At the hybrid DFT (HSE06) level, the Rh_Zn defect in ZnO (zinc monoxide) (minimum-energy configuration at every charge state) (remark: not checked against measurements) shows a change in formation energy at a hydrostatic volume change of -1.5% (charge 0) of 78 meV, a change in formation energy at a hydrostatic volume change of +1.5% (charge 0) of -75 meV, a change in formation energy at -2% biaxial strain in the (001) plane (charge 0) of 100 meV, a change in formation energy at +2% biaxial strain in the (001) plane (charge 0) of -119 meV, a change in formation energy at -1% strain under uniaxial stress along [100] in the most favourable orientation (charge 0) of 15 meV and a change in formation energy at +1% strain under uniaxial stress along [100] in the most favourable orientation (charge 0) of -17 meV. According to r²SCAN+rVV10, a loss peak (mostly the umbrella of CH3 bonded to C) in the infrared difference spectrum (after less before, reacting groups only, field normal to the surface, 20 cm-1 line width) of the step ZnEt* → Zn* + Et* (earlier: ZnEt2 dissociates at its bond to Et) on clean Ru(0001) (1.0 nm² supercell) (remark: such values missed their lab check in r2SCAN+rVV10; the product may have lower forms) has a harmonic wavenumber of 1392 cm-1. At the RPBE ΔSCF on r²SCAN+rVV10 geometries level, an F atom (in F5W; bonded to W, and to Co of the surface; F-W 2.01 Å, F-surface Co 2.09 Å; one of 2 alike) of the adsorbed product of the step WF6 → WF5* + F* on clean Co(0001) (surface concentration Γ = 1.19 nm⁻²) (remark: its lab check passed, but had no case like this; the product may have lower forms) shows a core-level F 1s binding energy (from the Fermi level, calibrated to one measured line) of 683.85 eV. According to r²SCAN+rVV10, the reaction Sn* + CO(g) → Sn(CO)* at a top Sn atom (originally bonded to 6 F) on SnF4 surface with (001) orientation (surface unit cell of 1.65 nm²) (remark: not checked against measurements; a state may be metastable) has a reaction energy of the ligand's uptake of 0.25 eV. According to HSE06 on r²SCAN geometries, an In atom (bonded to 5 O; to 6 O without the defect; 2.47 Å from the defect) at an O vacancy (charge +2; the missing O was bonded to 3 In and 1 Ga; nearest metals In at 2.2 Å, In at 2.3 Å, In at 2.5 Å, Ga at 2.6 Å and Ga at 3.1 Å) in amorphous In-Ga-Zn-O (In:Ga:Zn = 2:1:3) (remark: such values missed their lab check, which had only other elements; a learned potential made the glass) has a quadrupole coupling C_Q of ¹¹⁵In of 126 MHz. At the hybrid DFT (HSE06) level, substitutional N on an O site near the amorphous SiO2/amorphous InGaZnO4 interface (distance to interface 1 = 5.5 Å, in a-SiO2, Si coordination number 2) (remark: one site in one model; a metastable level; this method missed its lab check; includes rebonding) shows a mass-weighted displacement ΔQ between the charge states (+1/0) of 15.1 amu^½ Å. At the rev-vdW-DF2 level, inward N diffusion at the C54 TiSi2(131) surface with Si/Ti termination (axes a < b < c, 1.4 N atoms/nm², from its most stable site up to 2.15 Å deep to that 2.15 to 4.3 Å deep) (remark: not checked against measurements; not the effective barrier, as the route passes a lower minimum that would trap the atom) shows an energy of the saddle point relative to the starting site (without zero-point energy) of 1.23 eV. At the DFT (r2SCAN) level, a Ga atom (with a share of the trapped electrons; neighbours O at 1.86, 1.87 and 1.95 Å; nearest metal In at 2.58 Å; 2.98 Å from the defect) at interstitial H (charge -1; as a hydroxyl; nearest metals Zn at 2.5 Å, Ga at 2.5 Å, Zn at 2.6 Å, Ga at 2.7 Å and Zn at 2.8 Å) in amorphous In-Ga-Zn-O (In:Ga:Zn = 1:1:2) (remark: not checked against measurements; a learned potential made the glass; metals trap two of the electrons, and in HSE06 such forms are almost never as stable as charge +1; includes a lasting rearrangement of the glass; without the cell's charged background, about 0.2 eV higher per unit of positive charge; with the core hole its sign may differ) shows an initial-state Ga 1s binding-energy shift (relative to its element's mean in the defect-free film) of 0.10 eV and an initial-state Ga 1s binding-energy shift (relative to the same atom without the defect) of 0.17 eV. At the DFT (r2SCAN) level, an O atom (bonded to 2 In and 1 Ga; 3.16 Å from the defect) at an O vacancy holding two H (charge +2; as one H on metal and a hydroxyl; the missing O was bonded to 1 In and 2 Ga; nearest metals Ga at 1.9 Å, In at 2.2 Å, Ga at 2.5 Å, Ga at 2.8 Å and Ga at 3.6 Å) in amorphous In-Ga oxide (In:Ga = 1:2) (remark: not checked against measurements; a learned potential made the glass; without the cell's charged background, about 0.2 eV higher per unit of positive charge; with the core hole its sign may differ) shows an initial-state O 1s binding-energy shift (relative to its element's mean in the defect-free film) of -0.31 eV and an initial-state O 1s binding-energy shift (relative to the same atom without the defect) of 0.17 eV. According to hybrid DFT (HSE06), a nearest-neighbor Zn_Ga–Fe_Ga pair in monoclinic gallium sesquioxide (charge -1, spin 5/2, on the Ga site with 4 O at a mean 1.84 Å and the Ga site with 6 O at a mean 2.00 Å, about C1 symmetry, nucleus: O with 3 Ga at 1.85 to 2.09 Å and 1 Fe at 2.15 Å, 2.15 Å from the atom with the most spin) has a net p spin on the atom (in its PAW sphere) of 0.052 electrons. According to DD-PBE0 on HSE06 geometries, the As_Ga defect in GaP (gallium monophosphide) (charge -1, spin 1/2, about C3v symmetry, nucleus: P with 4 Ga at 2.36 Å, 5.91 Å from the atom with the most spin, mean of 6 alike) (remark: a mean over unlike nuclei or directions) has a net spin on the atom (in its Voronoi cell) of 0.006 electrons. At the r²SCAN on HSE06 geometries level, a nearest-neighbor Y_Hf–F_O pair in ferroelectric orthorhombic hafnium(IV) oxide (charge -1, spin 1/2, on the O site with 3 Hf at a mean 2.10 Å, about C1 symmetry, nucleus: F with 2 Hf at 2.16 to 2.20 Å and 1 Y at 2.36 Å, part of the defect, 2.16 Å from the atom with the most spin) (remark: this charge is never the stable one; the electron may be partly the host's own) shows a net spin on the atom (in its Voronoi cell) of 0.007 electrons. At the level of a mean-field microkinetic model on RPBE//rev-vdW-DF2 (worse than guessing on published processes), thermal ALD of ZrSi2 on Si-terminated ZrSi2(021) (axes c < a < b) from Zr(CH3O)(MeCp)2(CH3), then SiH3Cl (doses: 10 Pa for 2 s then 100 Pa for 10 s, with 5 s purges) (remark: this model missed its lab check; the model has no sink for the precursor's carbon, so any that stays limits growth; no growth of ZrSi2; that may be false, as this functional puts deposition too far uphill) shows a net Si growth per cycle (100 °C) of 0.00 atoms/nm², a net Zr growth per cycle (100 °C) of 0.00 atoms/nm², a net Si growth per cycle (200 °C) of 0.00 atoms/nm² and a net Zr growth per cycle (200 °C) of 0.00 atoms/nm². At the rev-vdW-DF2 level, the reaction of adsorbed H2O with adsorbed oxygen to form 2 adsorbed OH on Mo(110) carrying 8.0 preadsorbed O atoms per nm² (1.12 nm² surface supercell) (remark: this method missed its lab check on clean surfaces' barriers; the layer rearranges into a higher form than its reference, and a lower one may exist) shows an activation barrier from the separately adsorbed reactants of 0.49 eV, a reverse activation barrier from the separately adsorbed products of 0.73 eV and an energy of the transition state less that on the clean surface, both relative to the gas of 0.63 eV. At the DFT (r2SCAN) level, In diffusion via vacancies in Re (rhenium) in P6_3/mmc, hexagonal (substitutional on the Re site, paired with V_Re) shows a Bader charge of In (in the lowest state) of 0.31 e, a magnetic moment of In (in the lowest state) of 0 μB, a relaxation volume (in the lowest state) of -0.3 Å³ and a shortest In-Re distance (in the lowest state) of 2.77 Å. At the r²SCAN on HSE06 geometries level, the Au_Al defect in corundum (aluminum(III) oxide) (defect charge +1, electron spin 1/2, point symmetry ~C1) shows a net spin on all the Al atoms of 0.00 electrons, a net spin on all the Au atoms of 0.40 electrons and a net spin on all the O atoms of 0.60 electrons. At the hybrid DFT (HSE06) level, the Au_Ge defect in hexagonal germanium(IV) oxide shows an emission width at 300 K (electron capture at charge 0) of 0.67 eV. At the RPBE on rescaled r²SCAN geometries level, a free-standing (111) slab, 0.76 nm thick, of CoSi (cobalt monosilicide) in P2_13, cubic (12-layer film with dissimilar terminations: Co on top, cut 0.71 Å above the Si layer below it, 3 H/nm² ordered on the top surface, at 300 K with current in the [1-21] direction) (remark: not checked against measurements; functionals differ widely on its moments) shows a ballistic conductance per width of 2.38 G₀/nm, a ballistic conductance per cross-sectional area of 0.239 ×10¹⁵ S/m², a ratio to the bulk's ballistic conductance per area of 3.13, a ratio to the bulk's conductivity (at the same constant relaxation time) of 2.77, a share of the ballistic conductance in the majority spin channel of 54 % and a ratio to the clean film's ballistic conductance (along the same crystal direction) of 0.897. At the DFT (LDA) level, a parallel bilayer of boron phosphide sliding from Ab Bc to Ab Ca stacking (anion positions in capital letters, lowest atomic plane first) (remark: the same calculation in r2SCAN+rVV10 missed its lab check) shows a width of a shear domain wall (Frenkel-Kontorova model) of 4.49 nm. According to harmonic transition-state theory on r²SCAN+rVV10//rev-vdW-DF2, the reaction Rh(hfac)(CO)2* + H* → Rh(CO)2* + Hhfac* on Rh(100) (Hhfac: hexafluoroacetylacetone (enol), hfac: hexafluoroacetylacetonate) (remark: the same calculation in rev-vdW-DF2 missed its lab check on barriers) has a log10 of the forward rate constant in s⁻¹ (200 °C, per site at unit coverages) of -3.3, a log10 of the forward rate constant in s⁻¹ (300 °C, per site at unit coverages) of -0.3, a log10 of the forward rate constant in s⁻¹ (400 °C, per site at unit coverages) of 1.8 and a log10 of the backward rate constant in s⁻¹ (300 °C, per site at unit coverages) of 2.6. According to r²SCAN on HSE06 geometries, Nb on Zr's site next to interstitial F in monoclinic ZrO2 in P21/c (charge +1, spin 1/2, about C1 symmetry, nucleus: Zr with 7 O at 2.07 to 2.26 Å, 2.2 Å from the atom with the most spin) (remark: a lower, rearranged state exists) has a quadrupole coupling eQVzz/h of ⁹¹Zr of -35.0 MHz and a net spin on the atom (in its Voronoi cell) of -0.015 electrons. According to DFT-PBEsol, the band of the Mo-O stretch of O bonded to Ga and Mo (mixed with the Ga-O stretch of O bonded to Ga and Mo; one mode per cell) at the reacting site after the step O-H* + MoO2Cl2 → O-MoO2Cl* + HCl on amorphous InGaZnO4 surface with 6.9 OH groups per nm² (1.2 nm² supercell) (remark: not checked against measurements; one small patch, and a learned potential made the glass; the product may have lower forms) has an infrared intensity (per cell, field normal to the surface) of 3.2 km/mol. According to rev-vdW-DF2, an ordered monolayer of the phosphonic acid C6H7O3P (R-PO(OH)2 → RPO3H* + ½ H2, R = phenyl) on clean Pt(111) (molecular coverage 3.75 nm⁻², 1 per periodic cell) (remark: this kind of calculation missed its lab check; such tilts were far too large) has a tilt of the tails from the surface normal of 35 degrees. At the r²SCAN on r²SCAN+rVV10 geometries level, 2H-MoSe2 (P63/mmc) with F on 6.25% of the Se sites (2.0×10²¹ cm⁻³) (bulk layered crystal, periodic array of neutral dopants, at the undoped r2SCAN+rVV10 lattice, site symmetry m, no spin-orbit coupling) (remark: not checked against measurements; another form is close in energy, and other methods may prefer it; other states lie between the host-like edges) shows a calculated change in the band gap on doping (between the host-like band edges) of 0.030 eV. At the ωB97M-V/C-PCM//B3LYP-D4 level, F⁻ attack on the Si-Si bond of SiH3-SiH3 in aqueous solution (silicon cluster model) (A-type (associative) path, +1 explicit H2O, 1 M etchant) (remark: this method missed its lab check; rough, as its top isn't a saddle; with so few waters the barrier may be far off) shows a Gibbs energy barrier at 25 °C (largest rise from the reactants or any minimum reached first) of 43.2 kJ/mol and a log10 of the Eyring rate per bond in s⁻¹ (25 °C, 1 mol/L of etchant) of 5.2. At the r²SCAN+rVV10 level, the etch step (*O)2SiF2 + FNO(g) → (*O)SiF3 + *ONO (FNO breaking the Si-O back bond; once the site has reacted with 1 HF) on SiO2 (amorphous, F coverage 4.1 nm⁻²) (fourfold-coordinated Si, initially 1.56/1.57 Å from its F neighbors and 1.60/1.60 Å from its O neighbors, 1.60 Å bond dissociates, 1.45 nm² simulation cell) (remark: this method missed its lab check on barriers; a lower path may exist; one patch of a glass that a learned potential made; one site of one small amorphous model; the surface is metastable, as it has a lower form) shows an activation barrier (from the adsorbed state) of 0.31 eV, a transition-state energy (relative to the separated reactants) of -0.12 eV, a reverse barrier of 0.24 eV and an overall barrier (largest rise from any state to a later one) of 0.31 eV. At the r²SCAN+rVV10 level, a surface In atom (bonded to 5 O, and to Cl of the adsorbate; 1.7 Å below the adsorbate-free surface's top heavy atom; one of 2 alike) beside reacted SiMe3Cl (split into C3H9Si (on O) and Cl (on In)) on hydroxyl-terminated bixbyite In2O3(111) with 3.4 bridging OH groups per square nanometer (surface concentration Γ = 0.56 nm⁻²) (remark: other products may be lower) shows a shortest bond length In-O of 2.08 Å, a longest bond length In-O of 2.26 Å and a bond length In-Cl (to the adsorbate) of 2.83 Å. At the PBEsol ΔSCF on r²SCAN+rVV10 geometries level, a C atom (bonded to H and 2 C; one of 3 alike) of intact adsorbed (benzene)(1,3-cyclohexadiene)ruthenium on TiN(100) (clean surface) (surface concentration Γ = 0.86 nm⁻²) (remark: not checked against measurements; partly dissociated, with a bond stretched by over 18%) shows a core-level C 1s binding-energy shift (relative to C bonded to H, 2 C and Ru in gaseous Ru(C6H6)(chd), a mean over 6 such atoms, after adding the adsorbate-free surface's work function) of -3.17 eV. At the PBEsol on HSE06 geometries level, S on N's site next to Sc on Al's site in wurtzite AlN in P63mc (charge 0, spin 1/2, about Cs symmetry, nucleus: Al with 3 N at 1.85 to 1.87 Å and 1 S at 2.19 Å, 3.8 Å from the atom with the most spin) shows a quadrupole coupling eQVzz/h of ²⁷Al of 9.52 MHz and a net spin on the atom (in its Voronoi cell) of 0.024 electrons. According to HISS, the V_Ti defect in anatase (titanium(IV) oxide) (total magnetization (μB): 2 for q = 0, 1 for q = -1, metastable minimum for q = 0) (remark: one charge is never the lowest (negative U); one vibration describes it poorly; the carrier changes its orbital on the way; the host also self-traps holes; such barriers missed their lab check, and real ones can be far lower) has a Marcus capture barrier (hole capture at charge -1) of 0.01 eV. According to r²SCAN with half a core hole, an O atom (neighbours Zn at 1.97 Å (which has 4 O), Zn at 2.03 Å (4 O), In at 2.11 Å (5 O), In at 2.31 Å (6 O); 2.23 Å from the defect) at an O vacancy (charge +2; the missing O was bonded to 2 In and 2 Zn; nearest metals Zn at 1.7 Å, In at 2.2 Å, In at 2.3 Å, Zn at 2.9 Å and Zn at 3.2 Å) in amorphous indium-zinc oxide (1:2 In:Zn) (remark: such values missed their lab check; a learned potential made the glass) has a shift of the onset of the O K-edge absorption (relative to the same atom without the defect) of -0.11 eV and a shift of the centroid of the O K-edge absorption (relative to the same atom without the defect) of -0.20 eV. According to RPBE//r²SCAN+rVV10, the ligand transfer F* + SiBr(CH3)3 → Br* + SiF(CH3)3, which hands Br to a top La atom (originally bonded to 9 F) on LaF3 surface with (0001) orientation (surface unit cell of 1.33 nm²) (remark: r2SCAN+rVV10 missed its lab check on barriers) has an activation barrier (from the adsorbed state) of 1.18 eV, a transition-state energy (relative to the separated reactants) of 1.52 eV and a reverse barrier (from the adsorbed products) of 0.52 eV.